Relaxed structures from a DFT study of these cases:
- an O vacancy with added F near the interface of monoclinic HfO2(001) on amorphous SiO2
- an O vacancy near the interface of monoclinic HfO2(001) on amorphous SiO2

They can include metastable forms and reference structures, such as a clean host or a free molecule. Learned potentials proposed many of the starting structures, and made any amorphous part.

A periodic cell (FHf50O177Si39, charge +1), relaxed in HSE06:
267
Lattice="11.4649 0 0 0.1224 11.5557 0 0 0 26.6217" pbc="T T T"
O 10.561 1.752 0.046
O 0.455 4.034 0.006
O 1.012 6.649 0.106
O 2.804 8.479 0.101
O 7.878 8.831 0.114
O 6.144 4.002 0.24
O 9.626 5.309 0.53
O 0.53 9.267 0.508
O 7.448 0.303 0.608
F 2.731 2.502 0.736
O 5.466 6.976 0.715
Hf 5.731 11.428 0.747
Hf 3.571 6.722 0.949
Hf 9.949 9.017 0.977
Hf 0.766 2.238 1.203
Hf 7.726 4.479 1.194
Hf 9.147 0.802 1.397
Hf 4.735 3.175 1.386
Hf 2.358 10.104 1.434
Hf 0.099 5.562 1.575
O 1.2 0.335 1.703
Hf 6.825 7.943 1.68
O 8.356 2.714 1.776
O 3.68 4.886 1.809
O 5.911 9.707 1.888
O 10.603 7.344 1.975
O 5.529 1.472 2.343
O 7.743 6.148 2.447
O 10.13 10.696 2.371
O 0.905 3.772 2.527
O 3.307 8.391 2.532
O 3.91 11.041 2.507
O 10.825 1.747 2.694
O 1.714 6.281 2.743
O 8.61 8.665 2.71
O 6.315 4.021 2.783
O 10.34 5.122 3.239
O 1.269 9.754 3.195
O 8.156 0.569 3.256
O 3.583 2.856 3.253
O 5.869 7.572 3.476
Hf 0.352 11.552 3.622
Hf 7.163 2.306 3.678
Hf 2.636 4.625 3.687
Hf 9.506 6.971 3.707
Hf 4.834 9.351 3.673
Hf 3.981 1.047 3.996
Hf 1.789 7.942 4.088
Hf 8.667 10.306 4.089
Hf 10.871 3.354 4.157
Hf 6.326 5.681 4.174
O 1.957 0.776 4.358
O 6.658 10.029 4.434
O 8.873 3.037 4.496
O 4.335 5.383 4.477
O 11.244 7.573 4.526
O 5.875 1.319 5.002
O 10.556 10.568 5.01
O 1.323 3.638 5.084
O 8.228 5.938 5.105
O 3.655 8.255 5.123
O 4.36 10.734 5.24
O 11.177 1.468 5.302
O 6.621 3.781 5.358
O 2.074 6.085 5.37
O 8.974 8.392 5.356
O 3.613 2.022 5.879
O 10.513 4.382 5.945
O 1.374 8.992 5.86
O 8.286 11.304 5.901
O 5.97 6.596 6.035
Hf 1.611 1.742 6.265
Hf 8.496 4.062 6.34
Hf 10.874 8.625 6.32
Hf 6.283 10.969 6.256
Hf 3.939 6.365 6.356
Hf 9.917 0.426 6.693
Hf 5.324 2.756 6.701
Hf 3.113 9.659 6.71
Hf 0.79 5.071 6.776
Hf 7.713 7.358 6.784
O 2.145 11.447 7.006
O 8.988 2.243 7.116
O 4.376 4.538 7.12
O 6.731 9.136 7.078
O 11.332 6.863 7.21
O 6.219 1.054 7.629
O 10.889 10.283 7.611
O 1.666 3.353 7.69
O 4.012 7.968 7.737
O 8.585 5.66 7.756
O 0.116 1.292 7.925
O 4.789 10.531 7.872
O 7.037 3.63 7.973
O 2.462 5.92 8.011
O 9.37 8.195 8.021
O 8.842 0.088 8.495
O 4.295 2.441 8.516
O 2.012 9.3 8.463
O 11.175 4.715 8.599
O 6.68 7.045 8.662
Hf 7.928 1.879 8.891
Hf 5.679 8.815 8.913
Hf 1.101 11.116 8.853
Hf 3.338 4.215 8.96
Hf 10.245 6.517 9.059
Hf 4.715 0.602 9.26
Hf 9.387 9.839 9.343
Hf 0.169 2.899 9.363
Hf 7.118 5.214 9.428
Hf 2.501 7.561 9.435
O 2.718 0.266 9.635
O 7.401 9.539 9.715
O 5.113 4.904 9.846
O 9.649 2.448 9.862
O 0.54 7.109 9.903
O 6.599 0.855 10.23
O 11.265 10.145 10.175
O 2.032 3.191 10.287
O 8.982 5.377 10.382
O 4.44 7.749 10.365
O 0.481 1 10.531
O 7.352 3.304 10.517
O 5.146 10.243 10.477
O 2.849 5.61 10.615
O 9.707 7.912 10.73
O 4.33 1.627 11.041
O 2.121 8.839 11.077
O 8.981 10.959 11.118
O 11.265 3.88 11.243
Hf 2.336 1.221 11.506
O 6.737 6.136 11.52
Hf 9.232 3.646 11.587
Hf 4.729 5.933 11.612
Hf 7.073 10.468 11.585
Hf 0.126 8.251 11.698
Hf 6.139 2.21 11.775
Hf 10.769 11.543 11.816
Hf 3.863 9.473 11.87
Hf 1.564 4.604 12.023
O 3.019 11.141 12.314
Hf 8.428 7.056 12.418
O 7.541 8.78 12.38
O 5.022 3.868 12.471
O 1.478 6.871 12.55
O 11.028 9.842 12.686
O 9.644 1.654 12.783
O 2.556 2.901 12.832
O 7.21 0.68 12.858
O 7.625 3.078 13.025
O 4.012 7.717 12.976
O 0.695 0.657 13.15
O 9.365 4.952 13.114
O 5.453 10.521 13.062
O 10.506 7.077 13.183
O 3.304 5.396 13.257
Si 4.01 3.124 13.53
O 4.791 1.614 13.579
Si 8.255 1.709 13.627
O 0.487 4.783 13.649
Si 2.728 6.886 13.571
Si 10.61 5.592 13.959
Si 5.034 0.066 14.213
O 1.601 9.826 14.263
O 8.131 6.99 14.41
Si 0.821 11.283 14.461
O 3.923 3.529 15.048
O 2.304 7.405 15.046
O 10.778 11.011 15.049
O 3.916 11.092 15.058
O 8.2 1.682 15.251
O 6.138 0.249 15.367
Si 1.621 8.798 15.526
O 10.485 5.416 15.578
O 1.498 0.394 15.73
O 8.962 9.142 15.725
Si 8.259 7.664 15.851
O 11.545 8.653 15.972
Si 10.386 9.8 16.06
Si 6.898 1.378 16.218
Si 2.9 11.123 16.293
O 6.006 2.727 16.45
Si 4.614 3.574 16.492
O 6.795 7.771 16.507
O 2.481 9.587 16.663
O 4.751 5.145 16.82
O 9.074 6.875 17.038
Si 10.317 5.86 17.125
O 3.536 2.938 17.505
O 10.397 10.415 17.546
O 3.404 0.295 17.583
O 7.232 0.745 17.669
O 0.188 6.614 17.656
O 4.593 7.682 17.739
Si 6.115 8.259 17.869
O 6.397 9.841 17.923
Si 4.205 6.122 17.993
O 2.628 5.991 18.234
O 10.088 4.702 18.291
Si 3.134 1.67 18.392
Si 7.105 11.06 18.704
O 1.584 1.703 18.822
Si 1.224 6.431 18.871
Si 10.153 10.663 19.103
O 4.984 5.604 19.308
O 6.645 7.647 19.293
O 8.554 10.719 19.363
O 10.799 0.448 19.568
O 4.085 1.71 19.683
O 1.415 7.803 19.709
Si 10.726 4.442 19.791
O 0.621 5.322 19.879
O 6.038 11.362 19.878
Si 0.452 1.533 19.956
O 10.851 9.475 19.97
O 11.131 2.914 20.102
Si 6.116 6.378 20.145
O 7.343 5.392 20.445
Si 0.809 9.006 20.554
O 1.928 10.191 20.641
Si 4.954 0.802 20.68
O 9.752 4.838 21.027
O 1.249 1.056 21.344
O 5.975 1.7 21.518
O 3.807 0.041 21.6
O 5.398 6.742 21.567
Si 8.294 4.985 21.682
Si 2.344 11.357 21.661
O 5.177 4.103 22.05
O 0.629 8.651 22.131
O 7.721 3.593 22.345
Si 6.229 2.95 22.488
Si 4.97 5.601 22.633
O 8.233 6.182 22.803
O 3.476 5.707 23.17
O 1.937 10.763 23.316
Si 0.743 9.406 23.521
O 5.931 5.708 23.932
O 5.896 2.349 23.965
O 10.843 10.067 23.968
Si 7.281 6.548 24.08
O 3.473 1.101 24.211
O 9.721 0.795 24.343
O 1.533 4.633 24.285
O 6.914 8.095 24.328
O 10.914 3.078 24.38
O 8.224 10.245 24.445
Si 3.069 4.993 24.573
O 1.292 8.421 24.628
O 10.612 5.567 24.742
Si 2.291 0.195 24.809
Si 9.665 10.806 24.806
Si 4.562 2.168 24.856
O 3.821 3.588 24.9
O 0.912 1.018 25.023
Si 0.171 4.369 25.038
Si 10.869 1.645 25.053
Si 7.17 9.362 25.316
O 8.05 6.025 25.42
O 5.888 10.226 25.744
O 3.363 5.948 25.792
Si 9.619 6.25 25.8
O 10.056 7.77 25.971
O 2.792 10.984 26.127
Si 1.291 8.14 26.22
O 4.894 1.631 26.362
O 9.89 10.764 26.406

A periodic cell (FHf50O177Si39, net moment 1 μB), relaxed in HSE06:
267
Lattice="11.4649 0 0 0.1224 11.5557 0 0 0 26.6217" pbc="T T T"
O 0.532 4.076 0.027
O 10.534 1.799 0.086
O 2.887 8.633 0.066
O 7.947 8.869 0.108
O 3.443 11.342 0.109
O 1.183 6.739 0.192
O 6.181 4.179 0.313
O 9.655 5.308 0.539
O 0.606 9.32 0.502
O 7.442 0.302 0.617
O 5.471 7.074 0.712
Hf 5.662 11.456 0.706
F 2.816 2.554 0.826
Hf 3.575 6.787 0.926
Hf 10.011 9.027 0.974
Hf 0.823 2.207 1.197
Hf 7.788 4.507 1.25
Hf 9.125 0.803 1.391
Hf 4.796 3.246 1.447
Hf 0.153 5.584 1.577
Hf 2.426 10.095 1.558
Hf 6.834 8.015 1.671
O 1.229 0.322 1.78
O 8.339 2.701 1.812
O 3.696 4.96 1.828
O 5.876 9.754 1.896
O 10.649 7.361 2
O 5.509 1.47 2.388
O 10.145 10.708 2.386
O 0.938 3.778 2.531
O 7.757 6.187 2.458
O 3.3 8.374 2.561
O 10.855 1.761 2.71
O 8.637 8.681 2.717
O 6.346 4.033 2.836
O 1.685 6.283 2.819
O 3.885 10.989 2.765
O 10.346 5.124 3.222
O 8.168 0.568 3.281
O 3.63 2.9 3.313
O 1.264 9.75 3.272
O 5.895 7.591 3.48
Hf 0.231 0.017 3.647
Hf 7.174 2.297 3.701
Hf 2.645 4.641 3.707
Hf 9.516 6.978 3.703
Hf 4.856 9.364 3.741
Hf 3.996 1.069 4.049
Hf 10.889 3.363 4.144
Hf 1.786 7.94 4.129
Hf 8.685 10.31 4.098
Hf 6.333 5.71 4.182
O 1.957 0.809 4.404
O 8.886 3.047 4.507
O 4.345 5.412 4.504
O 6.674 10.036 4.464
O 11.244 7.568 4.565
O 5.89 1.326 5.05
O 10.563 10.566 5.039
O 1.327 3.645 5.104
O 8.236 5.944 5.114
O 3.659 8.264 5.156
O 11.17 1.475 5.325
O 4.396 10.732 5.345
O 6.63 3.788 5.39
O 2.085 6.086 5.414
O 8.974 8.396 5.371
O 3.618 2.027 5.935
O 10.521 4.395 5.948
O 1.38 8.976 5.919
O 8.299 11.31 5.921
O 5.978 6.613 6.053
Hf 1.611 1.746 6.285
Hf 8.508 4.065 6.343
Hf 10.872 8.627 6.341
Hf 6.301 10.971 6.297
Hf 3.949 6.368 6.381
Hf 9.922 0.429 6.707
Hf 5.34 2.763 6.726
Hf 3.122 9.664 6.743
Hf 0.79 5.073 6.789
Hf 7.722 7.361 6.793
O 2.142 11.447 7.035
O 8.988 2.244 7.133
O 4.384 4.542 7.146
O 6.738 9.137 7.11
O 11.331 6.863 7.237
O 10.892 10.287 7.639
O 6.225 1.056 7.664
O 1.668 3.361 7.715
O 8.587 5.664 7.765
O 4.017 7.97 7.768
O 0.118 1.297 7.945
O 4.8 10.527 7.929
O 7.041 3.631 7.994
O 2.465 5.924 8.041
O 9.372 8.199 8.037
O 8.84 0.086 8.514
O 2.023 9.308 8.508
O 4.308 2.446 8.552
O 11.169 4.711 8.615
O 6.682 7.042 8.68
Hf 7.925 1.876 8.901
Hf 5.682 8.813 8.94
Hf 1.1 11.117 8.872
Hf 3.337 4.214 8.977
Hf 10.244 6.515 9.069
Hf 4.716 0.603 9.286
Hf 0.173 2.899 9.374
Hf 7.113 5.212 9.434
Hf 9.388 9.84 9.358
Hf 2.5 7.56 9.456
O 2.717 0.269 9.66
O 7.404 9.539 9.735
O 9.651 2.439 9.869
O 5.107 4.903 9.863
O 0.539 7.104 9.925
O 11.265 10.139 10.198
O 6.6 0.847 10.256
O 2.033 3.186 10.309
O 8.974 5.372 10.385
O 4.436 7.743 10.392
O 0.478 0.996 10.548
O 7.347 3.294 10.531
O 5.149 10.233 10.513
O 2.844 5.605 10.639
O 9.705 7.907 10.739
O 4.329 1.619 11.072
O 2.118 8.83 11.11
O 8.98 10.954 11.138
O 11.263 3.874 11.253
Hf 2.332 1.214 11.526
O 6.727 6.124 11.517
Hf 9.226 3.626 11.582
Hf 4.721 5.927 11.627
Hf 7.072 10.461 11.606
Hf 0.121 8.243 11.717
Hf 6.139 2.202 11.795
Hf 10.768 11.533 11.831
Hf 3.861 9.467 11.897
Hf 1.561 4.595 12.037
O 3.021 11.138 12.338
Hf 8.414 7.034 12.399
O 7.532 8.765 12.385
O 5.019 3.861 12.487
O 1.467 6.866 12.577
O 11.026 9.835 12.706
O 9.643 1.649 12.795
O 7.211 0.672 12.878
O 2.551 2.894 12.851
O 7.624 3.07 13.041
O 4.009 7.708 12.998
O 9.35 4.95 13.074
O 5.455 10.512 13.087
O 0.694 0.649 13.16
O 10.486 7.071 13.2
O 3.294 5.389 13.273
Si 4.007 3.116 13.544
O 4.788 1.608 13.603
Si 8.257 1.703 13.644
Si 2.723 6.88 13.591
O 0.472 4.777 13.657
Si 10.582 5.572 13.942
Si 5.032 0.058 14.235
O 1.603 9.817 14.274
O 8.051 6.915 14.373
Si 0.822 11.274 14.471
O 3.916 3.534 15.056
O 2.308 7.402 15.067
O 10.781 11.004 15.059
O 3.918 11.078 15.081
O 8.204 1.675 15.266
O 6.142 0.244 15.38
O 10.373 5.334 15.534
Si 1.619 8.794 15.542
O 8.967 9.084 15.543
O 1.499 0.394 15.73
Si 8.22 7.647 15.78
O 11.541 8.64 15.974
Si 10.348 9.754 16.006
Si 6.897 1.378 16.229
Si 2.895 11.124 16.311
O 6.009 2.731 16.438
Si 4.619 3.578 16.494
O 6.774 7.853 16.45
O 2.469 9.59 16.679
O 4.791 5.146 16.813
O 9.036 6.877 16.98
Si 10.239 5.809 17.071
O 3.537 2.955 17.503
O 0.163 6.492 17.536
O 10.199 10.299 17.5
O 3.394 0.316 17.587
O 7.208 0.761 17.687
O 4.573 7.686 17.688
Si 6.081 8.298 17.821
O 6.302 9.886 17.915
Si 4.199 6.128 17.963
O 2.621 5.955 18.148
O 9.977 4.672 18.239
Si 3.067 1.696 18.376
O 1.489 1.736 18.683
Si 7.024 11.085 18.723
Si 1.186 6.325 18.765
Si 10.045 10.578 19.065
O 6.649 7.669 19.218
O 4.961 5.649 19.301
O 10.738 0.365 19.41
O 8.457 10.696 19.385
O 1.294 7.694 19.593
O 3.956 1.744 19.707
Si 10.67 4.369 19.706
O 0.615 5.168 19.735
Si 0.366 1.468 19.821
O 10.721 9.376 19.919
O 5.952 11.43 19.873
O 10.985 2.819 19.989
Si 6.127 6.418 20.098
O 7.356 5.43 20.378
O 1.794 10.094 20.401
Si 0.701 8.889 20.468
Si 4.8 0.796 20.696
O 9.759 4.829 20.965
O 1.171 0.983 21.163
O 5.451 6.821 21.525
Si 2.172 11.21 21.519
O 3.774 11.508 21.512
O 5.78 1.706 21.582
Si 8.297 4.982 21.611
O 5.216 4.195 22.033
O 0.542 8.441 22.021
O 7.717 3.566 22.213
Si 6.209 2.985 22.45
Si 5.017 5.697 22.608
O 8.261 6.162 22.749
O 1.669 10.584 22.952
O 3.52 5.806 23.129
Si 0.722 9.296 23.378
O 5.963 5.842 23.911
O 10.752 9.769 23.925
O 5.995 2.48 23.979
Si 7.358 6.612 24.038
O 10.184 0.662 24.307
O 1.6 4.767 24.301
O 7.091 8.183 24.275
O 3.627 1.157 24.442
O 11.203 2.977 24.398
Si 3.142 5.104 24.547
O 8.274 10.422 24.486
O 1.332 8.401 24.578
O 10.626 5.475 24.751
Si 9.809 10.746 24.783
Si 4.691 2.313 24.919
O 3.9 3.708 24.876
Si 0.275 4.357 25.048
Si 11.123 1.597 25.184
Si 2.616 0.231 25.319
Si 7.263 9.441 25.304
O 8.106 6.061 25.373
O 1.203 1.155 25.645
O 3.461 6.074 25.746
O 5.941 10.238 25.731
Si 9.663 6.225 25.793
O 10.147 7.723 26.011
Si 1.381 8.219 26.18
O 5.1 1.852 26.425
O 9.975 10.751 26.399

A periodic cell (FHf50O177Si39, charge -1), relaxed in HSE06:
267
Lattice="11.4649 0 0 0.1224 11.5557 0 0 0 26.6217" pbc="T T T"
O 2.792 8.629 0.034
O 10.474 1.83 0.143
O 7.95 8.755 0.088
O 3.519 11.26 0.081
O 1.118 6.777 0.173
O 6.099 4.273 0.357
O 9.779 5.483 0.474
O 5.35 7.132 0.615
O 0.558 9.381 0.576
O 7.43 0.277 0.686
F 2.79 2.531 0.746
Hf 7.94 4.335 0.83
Hf 5.665 11.388 0.752
Hf 3.478 6.772 0.877
Hf 9.963 9.056 0.986
Hf 0.769 2.204 1.144
Hf 9.106 0.783 1.461
Hf 4.801 3.247 1.465
Hf 2.418 10.086 1.536
Hf 0.145 5.586 1.554
Hf 6.811 7.861 1.614
O 1.231 0.33 1.754
O 3.65 4.948 1.812
O 8.288 2.695 1.886
O 5.91 9.672 1.896
O 10.646 7.397 1.99
O 7.755 6.072 2.328
O 5.478 1.42 2.414
O 10.132 10.676 2.43
O 0.909 3.756 2.492
O 3.278 8.359 2.531
O 10.85 1.736 2.72
O 8.588 8.653 2.704
O 3.907 10.952 2.739
O 1.68 6.282 2.796
O 6.185 3.943 2.904
O 10.356 5.117 3.196
O 8.154 0.544 3.333
O 3.549 2.851 3.278
O 1.278 9.754 3.28
O 5.878 7.508 3.428
Hf 0.233 0.003 3.645
Hf 9.486 6.95 3.645
Hf 7.156 2.309 3.697
Hf 2.638 4.619 3.673
Hf 4.87 9.314 3.698
Hf 3.998 1.043 4.024
Hf 10.878 3.355 4.12
Hf 6.338 5.626 4.102
Hf 1.769 7.928 4.104
Hf 8.67 10.271 4.099
O 1.957 0.773 4.405
O 8.89 3.031 4.518
O 4.331 5.372 4.494
O 11.22 7.554 4.545
O 6.663 9.99 4.471
O 10.559 10.545 5.046
O 5.874 1.3 5.063
O 1.312 3.626 5.084
O 8.223 5.914 5.068
O 3.651 8.233 5.129
O 11.168 1.455 5.321
O 4.387 10.699 5.321
O 6.641 3.76 5.405
O 2.072 6.07 5.396
O 8.956 8.37 5.356
O 3.612 2.025 5.919
O 10.52 4.393 5.933
O 1.373 8.953 5.91
O 8.292 11.269 5.941
O 5.975 6.588 6.013
Hf 1.61 1.734 6.261
Hf 8.513 4.051 6.328
Hf 3.956 6.35 6.338
Hf 10.858 8.612 6.313
Hf 6.285 10.958 6.278
Hf 9.917 0.41 6.693
Hf 5.335 2.742 6.712
Hf 7.699 7.337 6.75
Hf 3.119 9.645 6.709
Hf 0.79 5.063 6.761
O 2.144 11.434 7.026
O 8.993 2.233 7.134
O 4.387 4.53 7.14
O 6.726 9.115 7.098
O 11.328 6.851 7.223
O 10.891 10.274 7.634
O 6.227 1.045 7.668
O 1.666 3.356 7.701
O 8.585 5.661 7.749
O 4.016 7.96 7.745
O 0.121 1.289 7.937
O 4.797 10.521 7.915
O 7.046 3.622 7.996
O 2.464 5.917 8.024
O 9.368 8.191 8.019
O 8.85 0.083 8.519
O 4.3 2.433 8.542
O 2.025 9.299 8.49
O 11.161 4.702 8.602
O 6.673 7.027 8.663
Hf 7.931 1.87 8.893
Hf 5.684 8.803 8.915
Hf 1.105 11.107 8.851
Hf 3.337 4.209 8.951
Hf 10.246 6.513 9.04
Hf 4.721 0.594 9.272
Hf 9.391 9.827 9.337
Hf 0.173 2.893 9.354
Hf 7.116 5.203 9.413
Hf 2.505 7.553 9.421
O 2.722 0.256 9.656
O 7.405 9.533 9.725
O 9.655 2.439 9.875
O 5.112 4.899 9.852
O 0.54 7.108 9.902
O 11.267 10.132 10.188
O 6.603 0.842 10.253
O 2.031 3.18 10.295
O 8.973 5.381 10.39
O 4.434 7.737 10.375
O 0.48 0.992 10.533
O 7.353 3.294 10.525
O 5.153 10.229 10.5
O 2.844 5.601 10.617
O 9.704 7.914 10.721
O 4.333 1.619 11.061
O 2.122 8.842 11.085
O 8.981 10.951 11.131
O 11.267 3.883 11.243
Hf 2.335 1.216 11.506
O 6.729 6.132 11.516
Hf 9.234 3.642 11.577
Hf 4.725 5.935 11.6
Hf 7.075 10.461 11.59
Hf 0.127 8.259 11.682
Hf 6.143 2.206 11.778
Hf 10.766 11.539 11.81
Hf 3.855 9.476 11.876
Hf 1.567 4.599 12.009
O 3.03 11.148 12.34
Hf 8.424 7.039 12.38
O 7.544 8.768 12.381
O 5.022 3.866 12.466
O 1.471 6.882 12.55
O 11.04 9.845 12.691
O 9.647 1.654 12.789
O 2.553 2.902 12.836
O 7.214 0.681 12.871
O 7.625 3.083 13.029
O 4.008 7.733 12.992
O 0.698 0.662 13.139
O 9.379 4.941 13.105
O 5.463 10.522 13.079
O 3.303 5.407 13.246
O 10.496 7.082 13.168
Si 4.01 3.126 13.522
O 4.781 1.617 13.594
Si 8.258 1.716 13.629
O 0.499 4.791 13.645
Si 2.723 6.894 13.567
Si 10.619 5.6 13.937
Si 5.029 0.069 14.221
O 1.607 9.826 14.257
O 8.074 6.924 14.367
Si 0.822 11.281 14.443
O 3.933 3.57 15.028
O 2.297 7.407 15.047
O 10.776 11.017 15.022
O 3.921 11.075 15.072
O 8.2 1.702 15.254
O 6.128 0.281 15.376
Si 1.612 8.8 15.521
O 10.495 5.449 15.553
O 8.955 9.1 15.56
O 1.495 0.398 15.71
Si 8.224 7.65 15.777
O 11.53 8.655 15.946
Si 10.346 9.778 15.984
Si 6.889 1.417 16.213
Si 2.89 11.129 16.294
O 6.008 2.777 16.434
Si 4.608 3.615 16.477
O 6.774 7.824 16.451
O 2.456 9.596 16.666
O 4.732 5.185 16.817
O 9.031 6.885 16.985
Si 10.286 5.884 17.094
O 3.52 2.967 17.462
O 10.224 10.366 17.465
O 3.389 0.321 17.571
O 7.214 0.795 17.666
O 0.126 6.649 17.677
O 4.58 7.731 17.69
Si 6.102 8.304 17.822
O 6.372 9.886 17.878
Si 4.174 6.182 17.972
O 10.046 4.688 18.207
O 2.593 6.086 18.187
Si 3.091 1.71 18.357
O 1.522 1.761 18.694
Si 7.057 11.104 18.688
Si 1.178 6.413 18.875
Si 10.078 10.622 19.034
O 6.634 7.682 19.239
O 4.935 5.678 19.301
O 10.783 0.389 19.415
O 8.491 10.744 19.358
O 4.027 1.777 19.655
Si 10.703 4.383 19.691
Si 0.405 1.496 19.837
O 0.654 5.165 19.753
O 1.279 7.694 19.841
O 5.968 11.417 19.827
O 10.744 9.402 19.855
O 11.003 2.836 19.987
Si 6.115 6.417 20.108
O 7.345 5.414 20.335
O 1.81 10.147 20.476
Si 0.671 8.987 20.57
Si 4.863 0.827 20.653
O 9.768 4.866 20.918
O 1.217 1.036 21.178
O 3.718 0.018 21.486
O 5.885 1.711 21.511
Si 8.307 4.999 21.569
O 5.46 6.776 21.554
Si 2.244 11.284 21.562
O 5.246 4.148 22.035
O 0.349 8.76 22.142
O 7.768 3.579 22.19
Si 6.276 2.962 22.439
Si 5.041 5.638 22.637
O 8.265 6.197 22.679
O 1.851 10.7 23.033
O 3.537 5.737 23.145
Si 0.681 9.627 23.473
O 6.08 2.403 23.945
O 6.029 5.755 23.914
Si 7.385 6.606 24
O 10.893 10.48 23.996
O 1.647 4.435 24.221
O 6.986 8.141 24.247
O 3.705 1.137 24.508
O 10.919 3.04 24.463
Si 3.133 4.973 24.529
O 8.336 10.231 24.471
O 9.296 1.035 24.56
O 1.173 8.609 24.617
O 10.835 5.63 24.705
Si 4.81 2.275 24.935
O 4.042 3.681 24.859
Si 9.659 11.027 24.883
Si 0.272 4.321 25.006
Si 9.755 2.357 25.349
O 8.251 6.156 25.294
Si 7.26 9.361 25.301
Si 2.583 0.577 25.568
O 3.303 5.967 25.733
Si 9.813 6.358 25.714
O 5.986 10.212 25.749
O 8.596 3.332 25.815
O 10.264 7.877 25.922
Si 1.244 8.279 26.195
O 5.182 1.841 26.456
O 9.89 10.843 26.481
O 0.545 4.073 26.612
